Formula  Case  Method  Remark  Result
an adlayer of CH3O on Si-terminated TaSi2(10-12)  1.53 nm² cell  r2SCAN+rVV10//rev-vdW-DF2  not checked against measurements; the surface itself rearranges  Ē_f per adsorbate (θ = 9.2 nm⁻², zero of energy: CH₄(g), H₂O(g), H₂(g)) 0.24 eV
gaseous ScCl3(AsH3)  name: (arsine)trichloroscandium  binary-encounter-Bethe (BEB) theory on Hartree-Fock orbitals with an ωB97M-V threshold  not checked against measurements; Hartree-Fock's electronic state may differ from DFT's  maximum total electron-impact ionization cross section 17.2 Å²; electron energy at which the ionization cross section peaks 68 eV
cleavage of hydrogen from surface-bound SiHBr₃, with SiBr₃ and H both staying adsorbed, on Mo₃Si(110) terminated by silicon  -  harmonic transition-state theory on optB88-vdW//rev-vdW-DF2  the same calculation in rev-vdW-DF2 missed its lab check on barriers; the barrier may be too low, as DFT didn't follow the whole path; it probably has a faster way to split  log10(k1/s⁻¹), forward step, T = 200 °C 9.4; log10(k1/s⁻¹), forward step, T = 300 °C 10.0; log10(k1/s⁻¹), forward step, T = 400 °C 10.4; log10 of the reverse rate coefficient in s⁻¹ per surface site at 300 °C, for unit coverages of the reacting species 0.5; reactive sticking coefficient at 300 °C (log10) -1.5
amorphous indium gallium zinc oxide with an atomic ratio of In:Ga:Zn = 3:1:2  O atom (bonded to 3 In at 2.05 to 2.20 Å), defect-free, quenched sample 3  HSE06 on r2SCAN geometries  such values missed their lab check; a learned potential made the glass  ¹⁷O quadrupole coupling constant (C_Q) 3.30 MHz